DFT results

[r²SCAN] orthorhombic Y₂TiO₅ (space group Pnma, No. 62): volume = 13 Å³/atom